Simulation summary

SnSSe (P$\bar{3}$m1) by DFT-r2SCAN → density of states within about 0.2 eV of the Fermi level 0.384 states/eV per atom